| compound | case | theory | remark | interatomic distance between bonded C and H atoms [Å] | shortest C–C bond length [Å] | length of the longest carbon–carbon bond [Å] | vertical offset Δz from the highest non-H atom of the pre-adsorption surface [Å] |
|---|---|---|---|---|---|---|---|
| hydroxylated monoclinic HfO₂(001) surface (7.6 bridging OH/nm²) | C atom (bonded to H and 2 C) of intact adsorbed acetylacetone (enol), adsorbed at an areal density of 0.95/nm² | r²SCAN+rVV10 | at best metastable, as a reacted form is lower | 1.08 | 1.38 | 1.42 | 3.1 |